Relaxed structures from a DFT study of AlN (F-43m); in shear on (111) along [11-2]

They can include metastable forms, forms that only their symmetry keeps from distorting, and reference structures, such as a clean host or a free molecule. Many lattices were held, and may come from another functional.

The crystal (AlN), relaxed in r2SCAN with its shear strain held at 1.4% and its other strains free:
{"group": "Cm", "cell": {"a": 5.324, "b": 3.096, "c": 3.106, "beta": 125.57}, "sites": [["Al", "2a", 0.4998, 0.5, 0.9996], ["N", "2a", 0.2502, 0.5, 0.2504]]}

The crystal (AlN), relaxed in r2SCAN with its shear strain held at 3.5% and its other strains free:
{"group": "Cm", "cell": {"a": 5.289, "b": 3.109, "c": 3.132, "beta": 126.07}, "sites": [["Al", "2a", 0.4995, 0.5, 0.9991], ["N", "2a", 0.2505, 0.5, 0.2509]]}

The crystal (AlN), relaxed in r2SCAN with its shear strain held at 7% and its other strains free:
{"group": "Cm", "cell": {"a": 5.233, "b": 3.131, "c": 3.176, "beta": 126.98}, "sites": [["Al", "2a", 0.4989, 0.5, 0.9983], ["N", "2a", 0.2511, 0.5, 0.2517]]}

The crystal (AlN), relaxed in r2SCAN with its shear strain held at 10.5% and its other strains free:
{"group": "Cm", "cell": {"a": 5.18, "b": 3.155, "c": 3.219, "beta": 127.96}, "sites": [["Al", "2a", 0.4984, 0.5, 0.9977], ["N", "2a", 0.2516, 0.5, 0.2523]]}

The crystal (AlN), relaxed in r2SCAN with its shear strain held at 14% and its other strains free:
{"group": "Cm", "cell": {"a": 5.131, "b": 3.178, "c": 3.261, "beta": 129.01}, "sites": [["Al", "2a", 0.4977, 0.5, 0.9971], ["N", "2a", 0.2523, 0.5, 0.2529]]}

The crystal (AlN), relaxed in r2SCAN with its shear strain held at 17.5% and its other strains free:
{"group": "Cm", "cell": {"a": 5.085, "b": 3.202, "c": 3.303, "beta": 130.09}, "sites": [["Al", "2a", 0.497, 0.5, 0.9964], ["N", "2a", 0.253, 0.5, 0.2536]]}

The crystal (AlN), relaxed in r2SCAN with its shear strain held at 21% and its other strains free:
{"group": "Cm", "cell": {"a": 5.042, "b": 3.224, "c": 3.344, "beta": 131.21}, "sites": [["Al", "2a", 0.4961, 0.5, 0.9957], ["N", "2a", 0.2539, 0.5, 0.2543]]}

The crystal (AlN), relaxed in r2SCAN with its shear strain held at 24.5% and its other strains free:
{"group": "Cm", "cell": {"a": 5.002, "b": 3.244, "c": 3.386, "beta": 132.34}, "sites": [["Al", "2a", 0.4949, 0.5, 0.9946], ["N", "2a", 0.2551, 0.5, 0.2554]]}

The crystal (AlN), relaxed in r2SCAN with its shear strain held at 28% and its other strains free:
{"group": "Cm", "cell": {"a": 4.969, "b": 3.257, "c": 3.429, "beta": 133.47}, "sites": [["Al", "2a", 0.4931, 0.5, 0.9929], ["N", "2a", 0.2569, 0.5, 0.2571]]}

The crystal (AlN), relaxed in r2SCAN with its shear strain held at 31.5% and its other strains free:
{"group": "Cm", "cell": {"a": 4.945, "b": 3.261, "c": 3.476, "beta": 134.63}, "sites": [["Al", "2a", 0.4901, 0.5, 0.9901], ["N", "2a", 0.2599, 0.5, 0.2599]]}

The crystal (AlN), relaxed in r2SCAN with its shear strain held at 38.5% and its other strains free:
{"group": "Cm", "cell": {"a": 4.903, "b": 3.236, "c": 3.363, "beta": 133.1}, "sites": [["Al", "2a", 0.0002, 0, 0.0205], ["N", "2a", 0.4998, 0, 0.7295]]}

The crystal (AlN), relaxed in r2SCAN with its shear strain held at 42% and its other strains free:
{"group": "Cm", "cell": {"a": 4.894, "b": 3.195, "c": 3.293, "beta": 132.02}, "sites": [["Al", "2a", 0.0002, 0, 0.0306], ["N", "2a", 0.4998, 0, 0.7194]]}

The crystal (AlN), relaxed in r2SCAN with its shear strain held at 35% and its other strains free:
{"group": "Cm", "cell": {"a": 4.921, "b": 3.256, "c": 3.438, "beta": 134.23}, "sites": [["Al", "2a", 0.0001, 0, 0.0142], ["N", "2a", 0.4999, 0, 0.7358]]}

The crystal (AlN), relaxed in PBEsol with its shear strain held at 1.4% and its other strains free:
{"group": "Cm", "cell": {"a": 5.338, "b": 3.105, "c": 3.114, "beta": 125.57}, "sites": [["Al", "2a", 0.4998, 0.5, 0.9996], ["N", "2a", 0.2502, 0.5, 0.2504]]}

The crystal (AlN), relaxed in PBEsol with its shear strain held at 3.5% and its other strains free:
{"group": "Cm", "cell": {"a": 5.302, "b": 3.118, "c": 3.14, "beta": 126.08}, "sites": [["Al", "2a", 0.4995, 0.5, 0.9991], ["N", "2a", 0.2505, 0.5, 0.2509]]}

The crystal (AlN), relaxed in PBEsol with its shear strain held at 7% and its other strains free:
{"group": "Cm", "cell": {"a": 5.246, "b": 3.141, "c": 3.184, "beta": 126.99}, "sites": [["Al", "2a", 0.4989, 0.5, 0.9983], ["N", "2a", 0.2511, 0.5, 0.2517]]}

The crystal (AlN), relaxed in PBEsol with its shear strain held at 10.5% and its other strains free:
{"group": "Cm", "cell": {"a": 5.193, "b": 3.165, "c": 3.226, "beta": 127.98}, "sites": [["Al", "2a", 0.4983, 0.5, 0.9977], ["N", "2a", 0.2517, 0.5, 0.2523]]}

The crystal (AlN), relaxed in PBEsol with its shear strain held at 14% and its other strains free:
{"group": "Cm", "cell": {"a": 5.143, "b": 3.189, "c": 3.268, "beta": 129.03}, "sites": [["Al", "2a", 0.4977, 0.5, 0.997], ["N", "2a", 0.2523, 0.5, 0.253]]}

The crystal (AlN), relaxed in PBEsol with its shear strain held at 17.5% and its other strains free:
{"group": "Cm", "cell": {"a": 5.095, "b": 3.213, "c": 3.309, "beta": 130.11}, "sites": [["Al", "2a", 0.4969, 0.5, 0.9963], ["N", "2a", 0.2531, 0.5, 0.2537]]}

The crystal (AlN), relaxed in PBEsol with its shear strain held at 21% and its other strains free:
{"group": "Cm", "cell": {"a": 5.051, "b": 3.237, "c": 3.35, "beta": 131.24}, "sites": [["Al", "2a", 0.496, 0.5, 0.9956], ["N", "2a", 0.254, 0.5, 0.2544]]}

The crystal (AlN), relaxed in PBEsol with its shear strain held at 24.5% and its other strains free:
{"group": "Cm", "cell": {"a": 5.011, "b": 3.255, "c": 3.392, "beta": 132.35}, "sites": [["Al", "2a", 0.4947, 0.5, 0.9943], ["N", "2a", 0.2553, 0.5, 0.2557]]}

The crystal (AlN), relaxed in PBEsol with its shear strain held at 28% and its other strains free:
{"group": "Cm", "cell": {"a": 4.978, "b": 3.268, "c": 3.435, "beta": 133.5}, "sites": [["Al", "2a", 0.4926, 0.5, 0.9924], ["N", "2a", 0.2574, 0.5, 0.2576]]}

The crystal (AlN), relaxed in PBEsol with its shear strain held at 31.5% and its other strains free:
{"group": "Cm", "cell": {"a": 4.952, "b": 3.273, "c": 3.482, "beta": 134.64}, "sites": [["Al", "2a", 0.4896, 0.5, 0.9896], ["N", "2a", 0.2604, 0.5, 0.2604]]}

The crystal (AlN), relaxed in PBEsol with its shear strain held at 38.5% and its other strains free:
{"group": "Cm", "cell": {"a": 4.915, "b": 3.24, "c": 3.37, "beta": 133.11}, "sites": [["Al", "2a", 0.0002, 0, 0.0223], ["N", "2a", 0.4998, 0, 0.7277]]}

The crystal (AlN), relaxed in PBEsol with its shear strain held at 36.75% and its other strains free:
{"group": "Cm", "cell": {"a": 4.921, "b": 3.255, "c": 3.406, "beta": 133.66}, "sites": [["Al", "2a", 0.0001, 0, 0.0183], ["N", "2a", 0.4999, 0, 0.7317]]}

The crystal (AlN), relaxed in PBEsol with its shear strain held at 35% and its other strains free:
{"group": "Cm", "cell": {"a": 4.93, "b": 3.264, "c": 3.443, "beta": 134.23}, "sites": [["Al", "2a", 0.0001, 0, 0.0152], ["N", "2a", 0.4999, 0, 0.7348]]}

The crystal (AlN), relaxed in RPBE with the lattice free:
{"group": "F-43m", "cell": {"a": 4.426}, "sites": [["Al", "4a", 0, 0, 0], ["N", "4d", 0.25, 0.25, 0.75]]}

The crystal (AlN), relaxed in RPBE with its shear strain held at 1.4% and its other strains free:
{"group": "Cm", "cell": {"a": 5.395, "b": 3.138, "c": 3.147, "beta": 125.57}, "sites": [["Al", "2a", 0.4998, 0.5, 0.9996], ["N", "2a", 0.2502, 0.5, 0.2504]]}

The crystal (AlN), relaxed in RPBE with its shear strain held at 3.5% and its other strains free:
{"group": "Cm", "cell": {"a": 5.36, "b": 3.15, "c": 3.174, "beta": 126.07}, "sites": [["Al", "2a", 0.4995, 0.5, 0.9991], ["N", "2a", 0.2505, 0.5, 0.2509]]}

The crystal (AlN), relaxed in RPBE with its shear strain held at 7% and its other strains free:
{"group": "Cm", "cell": {"a": 5.303, "b": 3.173, "c": 3.219, "beta": 126.97}, "sites": [["Al", "2a", 0.499, 0.5, 0.9984], ["N", "2a", 0.251, 0.5, 0.2516]]}

The crystal (AlN), relaxed in RPBE with its shear strain held at 10.5% and its other strains free:
{"group": "Cm", "cell": {"a": 5.25, "b": 3.196, "c": 3.263, "beta": 127.95}, "sites": [["Al", "2a", 0.4984, 0.5, 0.9978], ["N", "2a", 0.2516, 0.5, 0.2522]]}

The crystal (AlN), relaxed in RPBE with its shear strain held at 14% and its other strains free:
{"group": "Cm", "cell": {"a": 5.2, "b": 3.22, "c": 3.305, "beta": 129.0}, "sites": [["Al", "2a", 0.4978, 0.5, 0.9972], ["N", "2a", 0.2522, 0.5, 0.2528]]}

The crystal (AlN), relaxed in RPBE with its shear strain held at 17.5% and its other strains free:
{"group": "Cm", "cell": {"a": 5.153, "b": 3.243, "c": 3.348, "beta": 130.08}, "sites": [["Al", "2a", 0.497, 0.5, 0.9965], ["N", "2a", 0.253, 0.5, 0.2535]]}

The crystal (AlN), relaxed in RPBE with its shear strain held at 21% and its other strains free:
{"group": "Cm", "cell": {"a": 5.11, "b": 3.266, "c": 3.389, "beta": 131.2}, "sites": [["Al", "2a", 0.4962, 0.5, 0.9957], ["N", "2a", 0.2538, 0.5, 0.2543]]}

The crystal (AlN), relaxed in RPBE with its shear strain held at 24.5% and its other strains free:
{"group": "Cm", "cell": {"a": 5.069, "b": 3.285, "c": 3.432, "beta": 132.33}, "sites": [["Al", "2a", 0.495, 0.5, 0.9947], ["N", "2a", 0.255, 0.5, 0.2553]]}

The crystal (AlN), relaxed in RPBE with its shear strain held at 28% and its other strains free:
{"group": "Cm", "cell": {"a": 5.036, "b": 3.298, "c": 3.476, "beta": 133.47}, "sites": [["Al", "2a", 0.4932, 0.5, 0.993], ["N", "2a", 0.2568, 0.5, 0.257]]}

The crystal (AlN), relaxed in RPBE with its shear strain held at 31.5% and its other strains free:
{"group": "Cm", "cell": {"a": 5.012, "b": 3.305, "c": 3.523, "beta": 134.63}, "sites": [["Al", "2a", 0.4906, 0.5, 0.9906], ["N", "2a", 0.2594, 0.5, 0.2594]]}

The crystal (AlN), relaxed in RPBE with its shear strain held at 35% and its other strains free:
{"group": "Cm", "cell": {"a": 4.986, "b": 3.3, "c": 3.484, "beta": 134.22}, "sites": [["Al", "2a", 0.0001, 0, 0.0134], ["N", "2a", 0.4999, 0, 0.7366]]}

The crystal (AlN), relaxed in RPBE with its shear strain held at 38.5% and its other strains free:
{"group": "Cm", "cell": {"a": 4.967, "b": 3.282, "c": 3.407, "beta": 133.08}, "sites": [["Al", "2a", 0.0002, 0, 0.0194], ["N", "2a", 0.4998, 0, 0.7306]]}

The crystal (AlN), relaxed in RPBE with its shear strain held at 42% and its other strains free:
{"group": "Cm", "cell": {"a": 4.957, "b": 3.246, "c": 3.335, "beta": 131.99}, "sites": [["Al", "2a", 0.0002, 0, 0.0285], ["N", "2a", 0.4998, 0, 0.7215]]}

The crystal (AlN), relaxed in RPBE with its shear strain held at 40.25% and its other strains free:
{"group": "Cm", "cell": {"a": 4.96, "b": 3.267, "c": 3.371, "beta": 132.53}, "sites": [["Al", "2a", 0.0002, 0, 0.0235], ["N", "2a", 0.4998, 0, 0.7265]]}

The crystal (AlN), relaxed in RPBE with its shear strain held at 36.79% and its other strains free:
{"group": "Cm", "cell": {"a": 4.975, "b": 3.293, "c": 3.444, "beta": 133.64}, "sites": [["Al", "2a", 0.0002, 0, 0.0164], ["N", "2a", 0.4998, 0, 0.7336]]}
